Simulation summary

At the PBE+D3(BJ) level, triclinic HfZrBr7Cl in No. 1 shows a ΔH_mix relative to HfZrCl8 (P2) and HfZrBr8 (P2) of 1.189 meV atom⁻¹.